Computed values

r2SCAN run on CoFe₃Nb₂ (R3̄m), Au replacing Co, 1 in 4 finished: cell parameter a = 4.899 Å, unit cell dimension c = 12.06 Å, doped-site bond distance d_avg, averaged over the 6 nearest neighbours = 2.554 Å, ΔV_atom/V_atom = 2.169 %
HSE12s run on scheelite-type lutetium orthovanadate (I4₁/a) finished: calculated largest energy gap near the Fermi level = 4.441 eV, calculated electronic gap between occupied and empty levels = 4.441 eV [experiment: LuVO4 (I41/amd): band gap 3.8 eV (single crystal)]
HSEsol run on nickel monoboride (I4₁/amd) finished: average DOS within approximately ±0.2 eV of the Fermi level = 0.420 states/eV per atom
BLYP run on scheelite-type RbO₄I (remark: doubtful: it includes the strain energy of another functional's geometry) finished: formation energy per atom = -0.67 eV atom⁻¹
SCAN+rVV10 run on (100) Al₂BAs₃ surface (I4̄m2), 3.8 Å film (remark: doubtful: it includes the strain energy of another functional's geometry) finished: surface formation energy = 0.76 J/m2
HSE06 run on (010) NiCo₈Fe₂Mn surface (Cmm2), 5.2 Å film finished: work function Φ = 4.14 eV
PBEsol run on CaMg8Y3 (P3m1), neutral C interstitial, 36-atom cell, from the pure elements finished: defect formation enthalpy ΔHf = 0.67 eV
optB88-vdW run on (110) PdMoHf₄ surface (P4/mmm), 7.0 Å film (remark: doubtful: it includes the strain energy of another functional's geometry) finished: surface formation energy = 1.95 J/m2